A neutral Cu vacancy (9-fold site) in LaCu4Ga6 [P-6m2] (33-atom cell, from the pure elements) was studied in optB88-vdW (remark: doubtful: it includes the strain energy of another functional's geometry), where its energy of formation equals -0.04 eV.
Neutral antisite Te on the S sublattice (site 2 of 3) in ordered Cd<sub>0.5</sub>Hg<sub>0.5</sub>S<sub>0.75</sub>Te<sub>0.25</sub> [Pm, No. 6] (supercell size: 32 atoms, reference: pure elements) was studied in PET-OMat-S (machine-learned potential), where its energy of formation equals 0.25 eV.
A neutral Cl-on-Br antisite (site 2 of 2) in Cs2IrClBr5 [I4mm] (36-atom cell, from the pure elements) was studied in HSE (remark: doubtful: it includes the strain energy of another functional's geometry), where its energy of formation equals -0.33 eV.
Neutral antisite Sb on the Au sublattice in AuInSb [F-43m, No. 216] (supercell size: 48 atoms, reference: pure elements) was studied in OFR2 (remark: doubtful: it includes the strain energy of another functional's geometry), where its energy of formation equals 0.67 eV.